Computed values

sodium thiocarbonate in C2/c, No. 15; r2SCAN; formation energy: -0.6 eV/atom
Mn6GeSi in P4/mmm; r2SCAN; formation energy: -0.2 eV/atom